- CaPdH2 (calcium palladium hydride) (P4/mmm), (101) surface plane: r²SCAN+rVV10 surface formation energy 0.88 J/m²
- LaThTc3Os (P-3m1), (0001) surface, another cut: GGA-PBE surface formation energy 1.40 J/m²